{"formula": "Cl2 on clean Ta-terminated θ-TaN(0001)", "case": "coverage 1.12 per nm², reacted: split into 2 × Cl (on Ta), 1 Cl-Cl bond opened", "xc": "r2SCAN+rVV10", "remark": "the surface is metastable, as it has a lower form", "shortest bond from adsorbate Cl to surface Ta [Å]": 2.47}